{"formula": "NaYO2", "sg": "C2/c", "case": "(110) surface, ending in Na over O", "xc": "r²SCAN", "perpendicular relaxation of the outermost sodium atoms away from the slab's central plane [Å]": -0.16}
{"formula": "O4 Ta1 Zr1(010) surface", "sg": "P21/c", "case": "top layer O, then O and ZrTa", "xc": "r²SCAN", "perpendicular relaxation of the outermost oxygen atoms away from the slab's central plane [Å]": -0.01}
{"formula": "Heusler MgNi2In(100) surface", "case": "top layer half a layer of Ni, then MgIn", "xc": "r²SCAN", "perpendicular relaxation of the outermost nickel atoms away from the slab's central plane [Å]": -0.39}
{"formula": "Ba1 S5 Sn2(010) surface", "sg": "Pccn", "case": "top layer half a layer of BaS, then S", "xc": "r2SCAN+rVV10", "perpendicular relaxation of the outermost barium atoms away from the slab's central plane [Å]": -0.38, "perpendicular relaxation of the outermost sulfur atoms away from the slab's central plane [Å]": 0.02}
{"formula": "Ga4 La1 Pt3(001) surface", "sg": "P4/mmm", "case": "top layer half a layer of La, then Pt", "xc": "r²SCAN", "perpendicular relaxation of the outermost lanthanum atoms away from the slab's central plane [Å]": -0.62}
{"formula": "B3 Ba3 In1 O9(31-42) surface", "sg": "R-3", "case": "top layer Ba (out of Ba3B3O3), then O, half a layer of O, half a layer of O, Ba2B3O3 (out of Ba3B3O3) and 3 O", "xc": "r²SCAN", "perpendicular relaxation of the outermost barium atoms away from the slab's central plane [Å]": -0.11}
{"formula": "Ir1 O6 Sc2(001) surface", "sg": "P42/mnm", "case": "top layer Sc, then 2 O", "xc": "r²SCAN", "perpendicular relaxation of the outermost scandium atoms away from the slab's central plane [Å]": -0.21}
{"formula": "BaSr5Te6", "sg": "C2/m", "case": "(131) surface, ending in BaSr5Te6 over BaSr5Te6", "xc": "r2SCAN+rVV10", "perpendicular relaxation of the outermost tellurium atoms away from the slab's central plane [Å]": 0.05, "perpendicular relaxation of the outermost strontium atoms away from the slab's central plane [Å]": -0.11, "perpendicular relaxation of the outermost barium atoms away from the slab's central plane [Å]": 0.04}
{"formula": "HgCd5O6", "sg": "C2/m", "case": "(10-1) surface, ending in HgCd5O6 over HgCd5O6", "xc": "r²SCAN", "perpendicular relaxation of the outermost oxygen atoms away from the slab's central plane [Å]": 0.03, "perpendicular relaxation of the outermost cadmium atoms away from the slab's central plane [Å]": -0.01, "perpendicular relaxation of the outermost mercury atoms away from the slab's central plane [Å]": 0.15}
{"formula": "M-gadolinium tantalate(010) surface", "case": "top layer 2 O, then Gd", "xc": "r²SCAN", "perpendicular relaxation of the outermost oxygen atoms away from the slab's central plane [Å]": -0.02}
{"formula": "Ca1 F2 N2(10-2) surface", "sg": "C2/m", "case": "top layer NF, then Ca", "xc": "r2SCAN+rVV10", "perpendicular relaxation of the outermost fluorine atoms away from the slab's central plane [Å]": -0.08, "perpendicular relaxation of the outermost nitrogen atoms away from the slab's central plane [Å]": 1.50}
{"formula": "hexagonal barium vanadium sulfide(11-20) surface", "case": "top layer S, then BaVS", "xc": "r²SCAN", "perpendicular relaxation of the outermost sulfur atoms away from the slab's central plane [Å]": -0.08}
{"formula": "Zr3PbO", "sg": "Cmcm", "case": "(010) surface, ending in half a plane of Pb over 2 Zr", "xc": "r²SCAN", "perpendicular relaxation of the outermost lead atoms away from the slab's central plane [Å]": 0.13}
{"formula": "Ge5 Rh3 Y2(101) surface", "sg": "Ibam", "case": "top layer Rh, then Ge", "xc": "r²SCAN", "perpendicular relaxation of the outermost rhodium atoms away from the slab's central plane [Å]": -0.40}
{"formula": "BaGeSiS4", "sg": "P21/m", "case": "(110) surface, ending in S over S and BaGe", "xc": "r2SCAN+rVV10", "perpendicular relaxation of the outermost sulfur atoms away from the slab's central plane [Å]": 0.06}
{"formula": "B20 manganese monosilicide(110) surface", "case": "top layer Si, then MnSi", "xc": "r²SCAN", "perpendicular relaxation of the outermost silicon atoms away from the slab's central plane [Å]": 0.07}
{"formula": "Ba3 Ga1 Sb3(110) surface", "sg": "Pnma", "case": "top layer Ba, then Sb, Ba (out of BaSb), Sb (out of BaSb), Ga, Ba, Sb, Ba, Sb, Ba, Sb and Ga", "xc": "r2SCAN+rVV10", "perpendicular relaxation of the outermost barium atoms away from the slab's central plane [Å]": -0.33}
{"formula": "ordered Mg0.5Cd0.5Se(001) surface", "sg": "P-4m2", "case": "top layer half a layer of Cd, then Se", "xc": "r2SCAN+rVV10", "perpendicular relaxation of the outermost cadmium atoms away from the slab's central plane [Å]": -1.32}
{"formula": "ThCr2Si2-type LaCo2P2(103) surface", "sg": "I4/mmm", "case": "top layer Co, then P", "xc": "r²SCAN", "perpendicular relaxation of the outermost cobalt atoms away from the slab's central plane [Å]": -0.29}
{"formula": "In1 O1 Y3(110) surface", "sg": "Pm-3m", "case": "top layer half a layer of Y, then YInO", "xc": "r²SCAN", "perpendicular relaxation of the outermost yttrium atoms away from the slab's central plane [Å]": -0.03}
{"formula": "Ba3P6O6N8", "sg": "P-3", "case": "(0001) surface, ending in half a plane of Ba over Ba and 3 O", "xc": "r²SCAN", "perpendicular relaxation of the outermost barium atoms away from the slab's central plane [Å]": -0.68}
{"formula": "α-titanium(10-11) surface", "sg": "P63/mmc", "case": "top layer Ti, then Ti", "xc": "r²SCAN", "perpendicular relaxation of the outermost titanium atoms away from the slab's central plane [Å]": -0.09}
{"formula": "N3 W1 Y1(001) surface", "sg": "P21/m", "case": "top layer N, then W", "xc": "r²SCAN", "perpendicular relaxation of the outermost nitrogen atoms away from the slab's central plane [Å]": 0.02}
{"formula": "NaZn13-type LaCu13(110) surface", "case": "top layer half a layer of LaCu, then Cu", "xc": "r²SCAN", "perpendicular relaxation of the outermost lanthanum atoms away from the slab's central plane [Å]": -0.41, "perpendicular relaxation of the outermost copper atoms away from the slab's central plane [Å]": 0.00}